First-principles data

Task: estimate the DFT-PBEsol result for a (100)-oriented surface of SnAs (#107) (4.0-Å-thick slab).
Answer: work function 4.7 eV

Task: estimate the DFT-PBEsol result for a (001)-oriented surface of Al2V5 (#12) (19.9-Å-thick slab).
Answer: work function 3.7 eV

Task: estimate the hybrid DFT (HSE06) result for a (100)-oriented slab of PtCo2Fe (about 7 Å thick, with ruthenium in place of the outermost iron).
Answer: work function 4.6 eV

Task: estimate the hybrid DFT (HSE06) result for a (11-20)-oriented surface of ε-W2C (7.8-Å-thick slab).
Answer: work function 3.8 eV
As measured, W2C (phase not stated) has a work function of 3.8 eV.